{"compound": "surface reaction ZnCl2_ads → ZnCl_ads + Cl_ads on single-crystal Co(0001)", "method": "harmonic transition-state theory on rev-vdW-DF2", "remark": "this method missed its lab check on barriers; the saddle is mainly another motion than the bond's breaking; further bonds break past the saddle", "log10 of the forward rate constant in s⁻¹ (200 °C)": 12.1, "log10 of the forward rate constant in s⁻¹ (300 °C)": 12.2, "log10 of the forward rate constant in s⁻¹ (400 °C)": 12.2, "log10 of the backward rate constant in s⁻¹ (300 °C, per site at unit coverages)": 6.6, "log10 of the reaction probability per collision from the gas (300 °C)": 0.0}
{"compound": "reaction cod* → cyclo[CCH2CH2CHCHCH2CH2CH]* + H* on Ir(211)", "system": "cod: 1,5-cyclooctadiene", "method": "harmonic transition-state theory on RPBE//rev-vdW-DF2", "log10 of the forward rate constant in s⁻¹ (200 °C)": 7.2, "log10 of the forward rate constant in s⁻¹ (300 °C)": 8.1, "log10 of the forward rate constant in s⁻¹ (400 °C)": 8.8, "log10 of the backward rate constant in s⁻¹ (300 °C, per site at unit coverages)": 4.1, "log10 of the reaction probability per collision from the gas (300 °C)": 0.0}
{"compound": "splitting of surface-bound N2H4 into 2 surface-bound NH2 fragments on the (0001) face of ruthenium already carrying 5.9 NH per square nanometer", "system": "1.02 nm² cell", "method": "harmonic transition-state theory on optB88-vdW//rev-vdW-DF2", "remark": "the same calculation in rev-vdW-DF2 missed its lab check on clean surfaces' barriers", "log10 of the forward rate constant in s⁻¹ (200 °C)": 11.0, "log10 of the forward rate constant in s⁻¹ (300 °C)": 11.4, "log10 of the forward rate constant in s⁻¹ (400 °C)": 11.7}
{"compound": "surface reaction NH3_ads → NH2_ads + H_ads on single-crystal Cu(111)", "method": "harmonic transition-state theory on optB88-vdW//rev-vdW-DF2", "remark": "the same calculation in rev-vdW-DF2 missed its lab check on barriers", "log10 of the forward rate constant in s⁻¹ (200 °C)": -3.2, "log10 of the forward rate constant in s⁻¹ (300 °C)": -0.4, "log10 of the forward rate constant in s⁻¹ (400 °C)": 1.5, "log10 of the backward rate constant in s⁻¹ (300 °C, per site at unit coverages)": 4.7, "log10 of the reaction probability per collision from the gas (300 °C)": -10.1}
{"compound": "reaction Al(N(CH3)2)(CH3)2* → Al(N(CH3)2)(CH3)* + CH3* on Mo(321)", "method": "harmonic transition-state theory on optB88-vdW//rev-vdW-DF2", "remark": "the same calculation in rev-vdW-DF2 missed its lab check on barriers", "log10 of the forward rate constant in s⁻¹ (200 °C)": 12.6, "log10 of the forward rate constant in s⁻¹ (300 °C)": 12.7, "log10 of the forward rate constant in s⁻¹ (400 °C)": 12.8, "log10 of the backward rate constant in s⁻¹ (300 °C, per site at unit coverages)": 6.5, "log10 of the reaction probability per collision from the gas (300 °C)": 0.0}
{"compound": "elementary step MoNCl* → MoCl* + N* over Mo/N-terminated β-Mo2N(001)", "method": "harmonic transition-state theory on rev-vdW-DF2", "remark": "this method missed its lab check on barriers; the surface itself rearranges", "log10 of the forward rate constant in s⁻¹ (200 °C)": 3.2, "log10 of the forward rate constant in s⁻¹ (300 °C)": 4.9, "log10 of the forward rate constant in s⁻¹ (400 °C)": 6.1, "log10 of the backward rate constant in s⁻¹ (300 °C, per site at unit coverages)": 7.6}
{"compound": "reaction IrCp(CO)2* + H* → Ir(CO)2* + CpH* on Si-terminated IrSi(011) (axes b < a < c)", "method": "harmonic transition-state theory on rev-vdW-DF2", "remark": "this method missed its lab check on barriers; the saddle is only one stage's, and another may be higher; DFT didn't follow the whole path; an earlier saddle may be higher", "log10 of the forward rate constant in s⁻¹ (200 °C, per site at unit coverages)": 0.2, "log10 of the forward rate constant in s⁻¹ (300 °C, per site at unit coverages)": 2.4, "log10 of the forward rate constant in s⁻¹ (400 °C, per site at unit coverages)": 3.9, "log10 of the backward rate constant in s⁻¹ (300 °C, per site at unit coverages)": -9.2}
{"compound": "PH* → H* + P* on Ni/Si-terminated NiSi(111)", "method": "harmonic transition-state theory on RPBE//rev-vdW-DF2", "log10 of the forward rate constant in s⁻¹ (200 °C)": 11.4, "log10 of the forward rate constant in s⁻¹ (300 °C)": 11.7, "log10 of the forward rate constant in s⁻¹ (400 °C)": 12.0, "log10 of the backward rate constant in s⁻¹ (300 °C, per site at unit coverages)": 4.3}
{"compound": "the reaction Rh(cod)(Cp)* → Rh(Cp)* + cod* on Rh(111) precovered with 3.8 NH per nm²", "system": "1.57 nm² cell, cod: 1,5-cyclooctadiene", "method": "harmonic transition-state theory on optB88-vdW//rev-vdW-DF2", "remark": "the same calculation in rev-vdW-DF2 missed its lab check on clean surfaces' barriers; DFT didn't follow the whole path; may be too fast, as any rise to the separated fragments isn't counted", "log10 of the forward rate constant in s⁻¹ (200 °C)": -5.6, "log10 of the forward rate constant in s⁻¹ (300 °C)": -2.3, "log10 of the forward rate constant in s⁻¹ (400 °C)": 0.1, "log10 of the reaction probability per collision from the gas (300 °C, if the layer doesn't block it)": -10.0}
{"compound": "the reaction OH* → H* + O* on Al/Ni-terminated NiAl(110)", "method": "harmonic transition-state theory on optB88-vdW//rev-vdW-DF2", "remark": "the same calculation in rev-vdW-DF2 missed its lab check on barriers", "log10 of the forward rate constant in s⁻¹ (200 °C)": 4.8, "log10 of the forward rate constant in s⁻¹ (300 °C)": 6.2, "log10 of the forward rate constant in s⁻¹ (400 °C)": 7.1, "log10 of the backward rate constant in s⁻¹ (300 °C, per site at unit coverages)": 2.5}
{"compound": "reaction Ti(N(CH3)2)3(Cp)* → Ti(N(CH3)2)3* + (Cp)* on Si-terminated TiSi(210) (axes b < c < a)", "method": "harmonic transition-state theory on rev-vdW-DF2", "remark": "this method missed its lab check on barriers", "log10 of the forward rate constant in s⁻¹ (200 °C)": 5.4, "log10 of the forward rate constant in s⁻¹ (300 °C)": 6.6, "log10 of the forward rate constant in s⁻¹ (400 °C)": 7.5, "log10 of the backward rate constant in s⁻¹ (300 °C, per site at unit coverages)": -6.3, "log10 of the reaction probability per collision from the gas (300 °C)": -2.9}
{"compound": "elementary step CH2NH* + * → CHNH* + H* on tetragonal MoSi2(112) with Si termination", "method": "harmonic transition-state theory on rev-vdW-DF2", "remark": "this method missed its lab check on barriers", "log10 of the forward rate constant in s⁻¹ (200 °C)": 2.3, "log10 of the forward rate constant in s⁻¹ (300 °C)": 4.1, "log10 of the forward rate constant in s⁻¹ (400 °C)": 5.5, "log10 of the backward rate constant in s⁻¹ (300 °C, per site at unit coverages)": 5.9, "log10 of the reaction probability per collision from the gas (300 °C)": 0.0}
{"compound": "transfer of N(CH3)2 from adsorbed Mo(N(CH3)2) onto the Si-terminated Mo5Si3(110) surface leaving Mo as an adatom", "method": "harmonic transition-state theory on r2SCAN+rVV10//rev-vdW-DF2", "remark": "the same calculation in rev-vdW-DF2 missed its lab check on barriers", "log10 of the forward rate constant in s⁻¹ (200 °C)": -3.0, "log10 of the forward rate constant in s⁻¹ (300 °C)": -0.3, "log10 of the forward rate constant in s⁻¹ (400 °C)": 1.6, "log10 of the backward rate constant in s⁻¹ (300 °C, per site at unit coverages)": 4.9}
{"compound": "scission of surface-bound Al(C2H5)3Cl into surface-bound Al(C2H5)2Cl and C2H5 on the Al/Rh termination of RhAl(110)", "method": "harmonic transition-state theory on optB88-vdW//rev-vdW-DF2", "remark": "the same calculation in rev-vdW-DF2 missed its lab check on barriers", "log10 of the forward rate constant in s⁻¹ (200 °C)": 10.7, "log10 of the forward rate constant in s⁻¹ (300 °C)": 11.0, "log10 of the forward rate constant in s⁻¹ (400 °C)": 11.1, "log10 of the backward rate constant in s⁻¹ (300 °C, per site at unit coverages)": 5.2}
{"compound": "BF(a) → B(a) + F(a) dissociation step on the W(110) facet", "method": "harmonic transition-state theory on r2SCAN+rVV10//rev-vdW-DF2", "remark": "the same calculation in rev-vdW-DF2 missed its lab check on barriers", "log10 of the forward rate constant in s⁻¹ (200 °C)": -2.2, "log10 of the forward rate constant in s⁻¹ (300 °C)": 0.4, "log10 of the forward rate constant in s⁻¹ (400 °C)": 2.2, "log10 of the backward rate constant in s⁻¹ (300 °C, per site at unit coverages)": 3.0}
{"compound": "reaction Cu(acac)2* → Cu(CH3C(O)CHC(CH2)O)(acac)* + H* on Al-terminated θ-CuAl2(001) precovered with 5.5 C2H5 per nm²", "system": "1.83 nm² cell, acac: acetylacetonate", "method": "harmonic transition-state theory on rev-vdW-DF2", "remark": "this method missed its lab check on clean surfaces' barriers; the surface itself rearranges; it may split as it lands; the layer rearranges into a higher form than its reference, and a lower one may exist; may be too fast, as any rise to the separated fragments isn't counted", "log10 of the forward rate constant in s⁻¹ (200 °C)": -1.4, "log10 of the forward rate constant in s⁻¹ (300 °C)": 0.4, "log10 of the forward rate constant in s⁻¹ (400 °C)": 1.6}